First-principles data

Q: What does rev-vdW-DF2 give for atomic I adsorbed on Ru(0001) precovered with 1.3 dmbd per nm² (1.59 nm² cell, dmbd: 2,3-dimethylbutadiene)?
A: The minimum bond length from adsorbed-species iodine to surface ruthenium is 2.70 Å.

Task: estimate the r²SCAN on HSE06 geometries result for Si(Hf)–Sc(Hf) in m-hafnium oxide (charge 0, spin 1/2, about C1 symmetry, nucleus: Si with 5 O at 1.67 to 1.84 Å, part of the defect, 1.73 Å from the atom with the most spin) (remark: a lower, rearranged state exists; the isotropic part lacks core polarization).
Answer: ²⁹Si isotropic hyperfine coupling constant 21.3 MHz and ²⁹Si anisotropic HFCC A_aniso (A∥ = A_iso + 2A_aniso) -0.37 MHz

Task: estimate the r2SCAN meta-GGA result for N(i)–S(C) in 4H-silicon carbide (on the hexagonal site of C, net spin 1 μB at charge 0 and 0 μB at charge -1, in a metastable form at charge -1) (remark: one charge is never the lowest (negative U); one charge would lose its carrier to a band; such energies were too low in their lab check).
Answer: vertical optical transition energy for electron ionization at q = -1 0.21 eV and Eem^vert (h⁺ capture, initial q = -1) 2.40 eV

Task: estimate the RPBE//rev-vdW-DF2 result for ring adsorbate cyclo[CH2CH2CH2CH2CH2CH2CHCH] on η2-CuAl(001) (Al/Cu-terminated, b < c < a) (remark: the same calculation in rev-vdW-DF2 missed its lab check).
Answer: chemisorption or physisorption energy (negative if bound) -0.29 eV and formation energy (reference species: CH4(g), H2(g)) 7.78 eV

Task: estimate the HSE06 on r²SCAN geometries result for an O atom (bonded to 1 In and 3 Zn at 1.98 to 2.15 Å) in amorphous indium zinc oxide with an atomic In:Zn ratio of 1:2 (defect-free, quenched sample 4) (remark: such values missed their lab check; a learned potential made the glass).
Answer: C_Q (e²qQ/h) of ¹⁷O -1.93 MHz

Q: What does r²SCAN ΔSCF on r²SCAN+rVV10 geometries give for a C atom (bonded to 3 F and C; one of 2 alike) of intact adsorbed hexafluoroacetylacetone (enol) on hydroxylated hexagonal La2O3(0001), with 10.0 OH per nm² (coverage 0.83 per nm²) (remark: not checked against measurements; one of several forms of this termination; the surface is metastable, as it has a lower form; a bond of the surface opens; a little less sure, as it converged slowly)?
A: The ΔBE(C 1s) relative to the C bonded to 3 F and C in gaseous hfacH, average of 2 such atoms is -3.23 eV and the final-state (screening) part of the C 1s shift (relative to C bonded to 3 F and C in gaseous Hhfac, a mean over 2 such atoms) is -1.18 eV.

Task: estimate the harmonic transition-state theory on rev-vdW-DF2 result for the reaction Mo(acac)3* → Mo(CH3C(O)CC(CH3)O)(acac)2* + H* on Mo(110) precovered with 6.8 NH per nm² (1.75 nm² cell, acac: acetylacetonate) (remark: this method missed its lab check on clean surfaces' barriers; may be too fast, as any rise to the separated fragments isn't counted).
Answer: log10 of the rate constant of the forward reaction in s⁻¹ at 200 °C 9.9, log10 of the rate constant of the forward reaction in s⁻¹ at 300 °C 10.6, log10 of the rate constant of the forward reaction in s⁻¹ at 400 °C 11.1 and log₁₀ of the reaction probability per gas-surface collision at 300 °C, without blocking by the layer 0.0

Q: What does RPBE//rev-vdW-DF2 give for Rh(acac)(cod) adsorbed on Rh(111) precovered with 5.7 CO per nm² (1.57 nm² cell, acac: acetylacetonate, cod: 1,5-cyclooctadiene) (remark: the same calculation in rev-vdW-DF2 missed its lab check on clean surfaces)?
A: The chemisorption or physisorption energy (negative if bound) is 1.23 eV and the adsorption energy penalty vs. the clean surface (positive = weaker binding) is 0.72 eV.

Q: What does rev-vdW-DF2 give for SiH3SiH2 adsorbed on Co/Si-terminated CoSi(100) precovered with 4.3 PF3 per nm² (1.17 nm² cell)?
A: The total net Bader charge summed over the adsorbate atoms is 0.03 e, the Δφ on adsorption is -0.43 eV and the maximum harmonic vibrational wavenumber of the adsorbate is 2215 cm⁻¹.

Q: What does HSE06 on r²SCAN geometries give for an O atom (bonded to 3 Ga; 3.80 Å from the defect) at an O vacancy (charge +2; the missing O was bonded to 4 Ga; nearest metals Ga at 2.0 Å, Ga at 2.1 Å, Ga at 2.5 Å, Ga at 2.7 Å and Ga at 3.1 Å) in amorphous Ga2O3 (remark: such values missed their lab check; a learned potential made the glass)?
A: The C_Q (e²qQ/h) of ¹⁷O is 6.86 MHz.

Q: What does HSE06 hybrid DFT give for S(O)–Hf(Si) in low quartz (silica) (charge -1, spin 1/2, about C1 symmetry, nucleus: S with 1 Si at 2.06 Å and 1 Hf at 2.42 Å, part of the defect, 2.42 Å from the atom with the most spin) (remark: this charge is never the stable one)?
A: The ³³S nuclear quadrupole coupling constant is -14.7 MHz, the η_EFG is 0.05, the Voronoi spin population of the atom is 0.117 electrons, the local s-channel spin population (PAW-sphere projection) is 0.004 electrons, the p-projected spin magnetization within the atom's PAW sphere is 0.065 electrons and the d contribution to the site's PAW-sphere spin magnetisation is 0.007 electrons.

Task: estimate the LAK on r²SCAN geometries result for an In atom (neighbours O at 2.00, 2.03, 2.04 and 2.16 Å; nearest metal Ga at 3.07 Å; 2.23 Å from the defect) at an O vacancy (charge +2; the missing O was bonded to 4 In; nearest metals In at 2.2 Å, In at 2.5 Å, In at 2.6 Å, In at 2.7 Å and In at 3.1 Å) in amorphous mixed oxide of indium, gallium and zinc in the atomic proportions 3:1:1 (remark: such values missed their lab check, which had only other elements; a learned potential made the glass).
Answer: ¹¹⁵In nuclear quadrupole coupling constant (C_Q) 420 MHz and quadrupolar asymmetry 0.81

Q: What does rev-vdW-DF2 give for the band of the Al-O stretch of OH bonded to Al and Mo (one mode per cell) at the reacting site after the step O-H* + MoO2Cl2 → O-MoO2Cl* + HCl on AlN(10-10), with one OH on each top Al and one H on each top N (0.9 nm² cell) (remark: the product may have lower forms)?
A: The harmonic vibrational frequency is 727 cm⁻¹.

Task: estimate the HSE06 hybrid DFT result for interstitial Zn in diamond-cubic Ge [Fd-3m] (at the measured lattice, charge +1, spin 1/2, about Td symmetry, nucleus: Ge with 4 Ge at 2.44 to 2.45 Å, 10.11 Å from the atom with the most spin, mean of 12 alike) (remark: probably depends on the cell's size).
Answer: Voronoi spin population of the atom 0.004 electrons and p-projected spin magnetization within the atom's PAW sphere 0.001 electrons

Task: estimate the RPBE//rev-vdW-DF2 result for the reaction Al(C2H5)2(EtCp)* → Al(C2H5)2* + (EtCp)* on Al-terminated Ni2Al3(10-11) (remark: this method puts whole depositions too far uphill; an adsorbate's ring lies on the surface, and has nearly left its metal).
Answer: ΔEr (each adsorbed species calculated separately) -0.54 eV

Task: estimate the r2SCAN meta-GGA result for a Ga atom (bonded to 5 O; to 4 O without the defect; 3.80 Å from the defect) at an O vacancy with one H 3.6 Å away (charge -1; as H on metal; the missing O was bonded to 1 Ga and 3 Zn; the metals nearest to the vacant site are Zn at 1.2 Å, Ga at 1.6 Å, Zn at 2.4 Å, Ga at 3.0 Å and Ga at 3.5 Å) in amorphous mixed oxide of indium, gallium and zinc in the atomic proportions 1:3:2 (remark: not checked against measurements; a learned potential made the glass; metals trap two of the electrons, and in HSE06 such forms are almost never as stable as charge +1; without the cell's charged background, about 0.2 eV higher per unit of positive charge; with the core hole its sign may differ).
Answer: Ga 1s binding energy shift without final-state effects, relative to the Ga average in the defect-free film -0.06 eV and ΔEB(Ga 1s, initial state) with respect to the same site in the defect-free cell -0.04 eV

Task: estimate the r²SCAN+rVV10 result for an N atom (bonded to 2 H and C, and to Cu of the surface) of intact adsorbed aniline on bare Cu2O (111) substrate (coverage 0.81 per nm²) (remark: another termination may be more stable; the surface is metastable, as it has a lower form; includes a rearrangement of the slab).
Answer: internuclear distance of the nitrogen-hydrogen bond 1.02 Å, internuclear distance of the nitrogen-carbon bond 1.45 Å, N(adsorbate)-Cu(surface) bond distance 1.94 Å and height h above the top non-H atom of the adsorbate-free slab 1.4 Å

Q: What does r²SCAN+rVV10 give for the band of the symmetric stretch of H bonded to B and Si (mixed with the antisymmetric stretch of H bonded to B and Si; one mode per cell) at the reacting site after the step B2H6(g) → BH3* + BH3(g) (at the two atoms of one dimer (bare Si and bare Si)) on Si0.25Ge0.75(001)(2×1) with chemisorbed H on all spectator sites (2.5 nm² cell) (remark: not checked against measurements; the product may have lower forms)?
A: The out-of-plane IR intensity per cell is 5.7 km/mol.

Task: estimate the r²SCAN+rVV10//rev-vdW-DF2 result for CH adlayer on Al-terminated NiAl(100) (1.0 nm² cell) (remark: not checked against measurements; lies above a mixture of thinner and denser layers in rev-vdW-DF2).
Answer: average formation energy per adsorbed species at 6.0 per square nanometre, relative to CH4 and H2 in the gas phase 1.19 eV

Q: What does r²SCAN-D4/SMD//B3LYP-D4 give for the aqueous etch step in which water breaks the Si-H bond of Si(SiH3)2(OH)-H (cluster model for silicon) with the aid of NH3 (3 further explicit waters, etchant at 1 mol/L, associative path) (remark: this method missed its lab check)?
A: The ΔGRC relative to isolated reactants (T = 25 °C) is 4.7 kJ/mol, the Gibbs energy of activation for TS1 measured from the separated reactants (Si-O formation and H transfer, 25 °C) is 41.0 kJ/mol, the ΔG for forming the first intermediate, an adduct, from the separate reactants at 25 °C is 39.7 kJ/mol, the ΔG(IM2) relative to isolated reactants (bond cleaved, new group on central atom, T = 25 °C) is 45.7 kJ/mol and the Gibbs energy ΔG of the post-reactive complex relative to the reactants at infinite separation (25 °C) is -63.6 kJ/mol.

Task: estimate the rev-vdW-DF2 result for the band of the O-H stretch of hydrogen-bonded OH bonded to two Al and Ti (the lower in wavenumber of 2 such; one mode per cell) at the reacting site after the step O-SiMe3* + TiCl4 → O-TiCl3* + SiMe3Cl (earlier: SiMe3(NMe2) binds at O-H and loses NMe2 as HNMe2) on hydroxyl-covered (0001) face of alpha-Al2O3 with 15.3 bridged OH groups/nm² (1.4 nm² cell) (remark: not checked against measurements; the product may have lower forms).
Answer: out-of-plane IR intensity per cell 4.0 km/mol

Q: What does HSE06-D3(BJ)//r²SCAN+rVV10 give for the reaction SiH3CH3(g) → SiH2CH3* + H* (dissociative adsorption) at the two atoms of one dimer (bare Si and bare Si) on clean Si(001)-2×1 with +1.5% in-plane biaxial strain (2.44 nm² cell) (remark: not checked against measurements)?
A: The binding energy before reaction (negative if bound) is -0.75 eV.

Q: What does r2SCAN meta-GGA give for a Zn atom (bonded to 5 O; 3.43 Å from the defect) at an O vacancy holding one H (charge -1; as H on metal; the missing O was bonded to 1 Ga and 3 Zn; nearest metals Zn at 1.7 Å, Ga at 2.1 Å, Zn at 2.5 Å, Zn at 2.8 Å and In at 2.8 Å) in amorphous mixed oxide of indium, gallium and zinc in the atomic proportions 2:1:2 (remark: such values missed their lab check; a learned potential made the glass; it may ionize in a larger cell; metals trap two of the electrons, and in HSE06 such forms are almost never as stable as charge +1)?
A: The zinc-67 quadrupolar coupling C_Q is 9.5 MHz and the quadrupolar asymmetry is 0.53.

Q: What does r²SCAN+rVV10 give for oxygen-substituted layered hexagonal Al0.75Sc0.25N, held flat, with O on 6.25% of anion sites and charge-compensating vacancies on 2.08% of cation sites (clamped to the wurtzite phase's (0001) plane at -2% biaxial strain, one quasi-random Al35Sc12N45O3 cell)?
A: The average Bader charge per Al atom is 2.52 e, the average Bader charge per Sc atom is 1.85 e, the average Bader charge per N atom is -2.35 e and the average Bader charge per O atom is -1.60 e.

Q: What does HSE06 hybrid DFT give for magnesium on the gallium site with added hydrogen near the interface of a-HfO2 on a-InGaZnO4 (3.1 Å into the amorphous InGaZnO4 from interface 1) (remark: one site in one model)?
A: The total spin magnetic moment (q = 0) is 0.00 μ_B.

Task: estimate the r²SCAN-D4//ωB97X-D3(BJ) result for the gas-phase dissociative ionization e⁻ + Pt(CO)3(PMe3) → Pt(CO)2(PMe3) + CO⁺ + 2 e⁻ (remark: not checked against measurements).
Answer: thermochemical onset at 0 K 14.84 eV

Task: estimate the r2SCAN meta-GGA result for a Zn atom (bonded to 3 O; to 4 O without the defect; 2.32 Å from the defect) at an O vacancy (charge 0; the missing O was bonded to 1 In and 2 Zn; nearest metals Zn at 1.7 Å, In at 1.8 Å, Zn at 2.3 Å, Zn at 3.4 Å and Zn at 3.5 Å) in amorphous In-Zn oxide (In:Zn = 1:1) (remark: such values missed their lab check; a learned potential made the glass; the structure isn't a minimum in HSE06).
Answer: zinc-67 quadrupolar coupling C_Q 45.1 MHz and quadrupolar asymmetry 0.45

Q: What does r²SCAN on HSE06 geometries give for Ag(Hf) in ordered Hf0.5Zr0.5O2 [Pc, No. 7] (polar orthorhombic phase, Hf and Zr in alternate (001) planes, charge 0, spin 1/2, about C1 symmetry, nucleus: O with 2 Hf at 2.10 to 2.14 Å, 1 Zr at 2.19 Å and 1 O at 2.20 Å, 2.2 Å from the atom with the most spin) (remark: in a test radical the isotropic part was over 25% off the all-electron value)?
A: The isotropic ¹⁷O HFCC is -65.4 MHz and the uniaxial hyperfine constant b of the oxygen-17 nucleus (A∥ = a + 2b) is -54.4 MHz.

Q: What does r²SCAN+rVV10 give for the band of the umbrella of CH3 bonded to C (2 modes per cell) at the reacting site after the step ZnEt* → Zn* + Et* (earlier: ZnEt2 dissociates at its bond to Et) on bare Ir(111) (1.0 nm² cell) (remark: such values missed their lab check in r2SCAN+rVV10; noisy force constants; the product may have lower forms)?
A: The harmonic vibrational frequency (intensity-weighted average) is 1369 cm⁻¹.

Q: What does RPBE//rev-vdW-DF2 give for the reaction AlH3(N(CH3)3)* → AlH2(N(CH3)3)* + H* on Al-terminated Al3Ti(110) precovered with 15.0 F per nm² (1.4 nm² cell) (remark: the layer has a lower arrangement that the search missed; the barrier may be far too high, as the path may not begin at the reactant's lowest pose; the surface itself rearranges; counts from the reactant's rearranged layer; the top may be too high, as its layer is in a higher form than the reactant's; may include a further rebuilding of the surface; any barrier to entering the layer is left out)?
A: The ETS relative to the gas-phase reactant is 1.30 eV.

Task: estimate the TASK result for a near-interface V_C for SiO2 on polar-face 4H-SiC (model 3) (5.8 Å into the 4H-SiC from interface 2, the C face, (000-1), of 4H-SiC against SiO2, at a site bonded to 4 Si) (remark: one site in one model; the same calculation in HSE06 missed its lab check).
Answer: disproportionation energy U_eff for 2 D^q → D^(q+1) + D^(q−1), q = +1 0.10 eV, disproportionation energy U_eff for 2 D^q → D^(q+1) + D^(q−1), q = 0 1.21 eV and disproportionation energy U_eff for 2 D^q → D^(q+1) + D^(q−1), q = -1 -0.29 eV

Q: What does optB86b-vdW on r²SCAN geometries give for Ag(Ti) in AlNTi2 [P6_3/mmc, No. 194] (remark: not checked against measurements)?
A: The heat of solution of silver (references: bulk Ag and bulk Ti) is 3.29 eV.